DFT results

HSE06 (relaxed in HSE06) gives a-In-Si-Zn-O (In:Si:Zn = 3:1:2) containing an H_i defect (145-atom sample no. 5) (remark: a learned potential made the glass; not checked against measurements; the RPA puts such levels lower in energy) a conduction band minimum minus the (+1/-1) transition level from the lowest formation energy over sites in each charge state (only the hydride included for -1) of -0.71 eV and a +1/-1 transition level depth below the conduction band edge, from the global-minimum site of each charge state of -0.33 eV.